amorphous InGaZnO4 of low density (5.53 g/cm³), O atom (bonded to 3 Ga; 2.76 Å from the defect) at an O vacancy (charge 0; the missing O was bonded to 1 In and 2 Ga; nearest metals Ga at 1.6 Å, In at 1.7 Å, Ga at 2.5 Å, Zn at 3.0 Å and Ga at 3.5 Å) by r²SCAN (remark: not checked against measurements; a learned potential made the glass; with the core hole its sign may differ) -> initial-state O 1s core-level binding energy shift relative to the O average in the defect-free film 0.72 eV, defect-induced initial-state shift in the O 1s binding energy of the same atom -0.03 eV